Q: What does GGA-PBEsol give for Ru<sub>4</sub>RhAl<sub>5</sub> (space group P4/m, no. 83)?
A: The B<sub>0</sub> is 219 GPa.

Q: What does r²SCAN+rVV10 give for SrLaNiO<sub>4</sub> (space group I4mm, no. 107)?
A: The electronic density of states near the Fermi level (within about 0.4 eV) is 0.118 states/eV per atom, the spin polarisation of the electronic states near the Fermi level is 92.55 % and the maximum local spin moment is 1.005 μB.